Hf₈MnB₁₈ in R3̄m, rhombohedral by r2SCAN → formation energy -1.0 eV/atom
CuGaGe₂As₄ in I4̄, tetragonal by r2SCAN → formation energy -0.2 eV/atom
Cu₂MgO₄ in Imma, orthorhombic by r2SCAN+U → formation energy -1.2 eV/atom
YMoO4 in P-1 by r2SCAN → formation energy -2.9 eV/atom
TmFeRh₂ in Fm3̄m, cubic by r2SCAN → formation energy -0.5 eV/atom
YZr₄O₃N₃I₄ in Pmm2, orthorhombic by r2SCAN+rVV10 → formation energy -2.3 eV/atom
WMoO₂Cl₄ in C2/m, monoclinic by r2SCAN+U+rVV10 → formation energy -1.5 eV/atom
RuSbTe4 in Pm, no spin by r2SCAN+rVV10 → formation energy -0.2 eV/atom
Sc₄AlN₅ in Pmn2₁, orthorhombic by r2SCAN → formation energy -2.0 eV/atom
Hf₅Ti₂B₂ in P2₁/m, monoclinic by r2SCAN → formation energy -0.4 eV/atom
Fe₂HfSe₄ in C2/m, monoclinic by r2SCAN+rVV10 → formation energy -0.6 eV/atom
MnCoPt in Cm, monoclinic by r2SCAN → formation energy -0.2 eV/atom
Mg₂O in R3̄m, rhombohedral by r2SCAN → formation energy -1.8 eV/atom
CaAgCuCl₄ in P2₁, monoclinic by r2SCAN → formation energy -1.5 eV/atom
Sr₃IrO₅ in Pnnm, orthorhombic by r2SCAN → formation energy -2.4 eV/atom
Ga2Ge3N4 in P1 by r2SCAN → formation energy -0.3 eV/atom
PdGa2S4 in Cmmm, no spin by r2SCAN+rVV10 → formation energy -0.6 eV/atom
CaPd₅C₃ in P1̄, triclinic by r2SCAN → formation energy -0.2 eV/atom
Ti₃Nb₂Mn₅ in R3m, rhombohedral by r2SCAN → formation energy 0.0 eV/atom
CoSbF6 in P-1 by r2SCAN+U+rVV10 → formation energy -2.4 eV/atom
AgAuCF₆ in P1̄, triclinic by r2SCAN+rVV10 → formation energy -1.5 eV/atom
Ni₂Ga₂O₅ in C2, monoclinic by r2SCAN+U → formation energy -1.8 eV/atom
ZrTa₂O₇ in Pnma, orthorhombic by r2SCAN+rVV10 → formation energy -3.3 eV/atom
PdAgGa₂ in C2/m, monoclinic by r2SCAN → formation energy -0.3 eV/atom